r2SCAN+rVV10 predicts that ordered Na0.2Li0.8CuTe [I-4] has a net magnetization of 0.0 μB per atom. DFT (r2SCAN) predicts that Pt2As3 [R-3c] has a net magnetization of 0.0 μB per atom. DFT (PBEsol) predicts that the hafnium lead carbide Hf6Pb3C4 [P6_3/mmc] has a net magnetization of 0.0 μB per atom. DFT (r2SCAN) predicts that ZrAl3-type Pd3Tl has a net magnetization of 0.0 μB per atom. r2SCAN+rVV10 predicts that Sn3O4F4 [P-4m2] has a net magnetization of 0.0 μB per atom. DFT (r2SCAN) gives the rubidium thallium telluride Rb7TlTe4 [R-3m] a net magnetization of 0.0 μB per atom. r2SCAN+rVV10 gives KSe2 [I4/mcm] (remark: the magnetic order is undecided) a net magnetization of 0.1 μB per atom. SCAN predicts that the hafnium oxide HfO2 [R-3] has a net magnetization of 0.0 μB per atom. DFT (r2SCAN) gives Ba2HfRuSiO3 [P4/nmm] a net magnetization of 0.0 μB per atom. DFT (r2SCAN) predicts that Ge1 O2 [Pbca] has a net magnetization of 0.0 μB per atom. DFT (r2SCAN) gives Na3MgAlSnO6 [C2] a net magnetization of 0.0 μB per atom. DFT (r2SCAN) gives the Ni-Rh compound NiRh3 [I4/mmm] a net magnetization of 0.4 μB per atom. DFT (PBEsol) predicts that the titanium vanadium boride TiV2B4 [Immm] has a net magnetization of 0.0 μB per atom. DFT (r2SCAN) gives the bismuth titanium fluoride Bi3TiF13 [P6_3/mcm] a net magnetization of 0.0 μB per atom. DFT (r2SCAN) predicts that beta-Ba2TiO4 has a net magnetization of 0.0 μB per atom. r2SCAN+U predicts that SnNb7V7SiO32 [P1] (remark: the magnetic order is undecided) has a net magnetization of 0.0 μB per atom. r2SCAN+rVV10 predicts that C5 Ca1 Mg2 Mn2 N10 [C2/m] has a net magnetization of 0.0 μB per atom. DFT (r2SCAN) gives the thulium tantalum carbide Tm6Ta5C11 [P2/m] (remark: 4f moments left out) a net magnetization of 0.0 μB per atom. DFT (r2SCAN) predicts that Ge1 P3 Si2 [P4/m] has a net magnetization of 0.0 μB per atom. DFT (r2SCAN) gives O4 Se1 Te1 [Ima2] a net magnetization of 0.0 μB per atom. r2SCAN+rVV10 predicts that the magnesium zinc beryllium telluride Mg2ZnBeTe4 [Pm] has a net magnetization of 0.0 μB per atom. DFT (r2SCAN) predicts that Sc2ZrSi2 [P4/mbm] has a net magnetization of 0.0 μB per atom. DFT (r2SCAN) predicts that the barium lead selenide BaPbSe2 [C2/c] has a net magnetization of 0.0 μB per atom. DFT (r2SCAN) predicts that the lithium vanadium boride LiVB3 [R-3m] has a net magnetization of 0.0 μB per atom. DFT (r2SCAN) gives the Ni-Pb-Sn compound Ni3Pb2Sn [P-3m1] a net magnetization of 0.0 μB per atom. DFT (r2SCAN) predicts that the sodium lithium oxide NaLiO [P6_3/mmc] has a net magnetization of 0.0 μB per atom. hybrid DFT (HSE06) gives C3 O9 Sc2 [R-3c] a net magnetization of 0.0 μB per atom. hybrid DFT (HSE06) predicts that the zirconium carbide ZrC53 [F-43m] has a net magnetization of 0.0 μB per atom. r2SCAN+U gives the tungsten molybdenum oxide WMo2O6 [P4_2/mnm] a net magnetization of 0.0 μB per atom. DFT (r2SCAN) gives the iridium zinc boride Ir8Zn24B [P-1] a net magnetization of 0.0 μB per atom. r2SCAN+rVV10 predicts that the cesium lithium antimonide Cs2Li5Sb2 [P-3m1] has a net magnetization of 0.0 μB per atom. r2SCAN+rVV10 predicts that the cesium lead mercury bromide Cs8Pb7HgBr24 [P-1] has a net magnetization of 0.0 μB per atom.